Calculated properties

Formula; Space group; System; Functional; Volume per atom [Å^3/atom]
cubic Mg6TiO8; Fm-3m; +1.5% strain applied along the [001] axis; DFT-HSE06; 10.0